Q: What does r2SCAN+rVV10 give for a wurtzite Ga0.67Sc0.33N(0001) film sandwiched between N-terminated NbN(111) electrodes under short-circuit conditions (8 cation layers thick, ordered alloy with zigzag minority-cation chains, rock-salt NbN strained to match the film, abrupt single-domain model, interface with the polarization pointing toward it) (remark: not checked against measurements; the electrode is strained by up to 6.2%; an electrode reconstructed)?
A: The number of contacts per unit area between film Ga and electrode Nb atoms is 7.0 per nm², the length of the shortest contact between gallium in the film and niobium in the electrode is 3.37 angstrom, the mean contact distance between the film's gallium and the electrode's niobium atoms is 3.37 angstrom, the number of contacts per unit area between film Sc and electrode Nb atoms is 10.6 per nm², the length of the shortest contact between scandium in the film and niobium in the electrode is 3.61 angstrom and the mean contact distance between the film's scandium and the electrode's niobium atoms is 3.64 angstrom.